At the DFT (LDA) level, Ni₄S₅SeSn₂ (space group Cm) (remark: doubtful: it includes the strain energy of another functional's geometry) shows a formation energy referenced to the P-3m1 phases of SnNi₂Se₃ and SnNi₂S₃ of -0.164 meV/atom. At the DFT (LDA) level, Ni₂SSe₂Sn (space group C2/m) (remark: doubtful: it includes the strain energy of another functional's geometry) shows a formation energy referenced to the P-3m1 phases of SnNi₂Se₃ and SnNi₂S₃ of 6.482 meV/atom.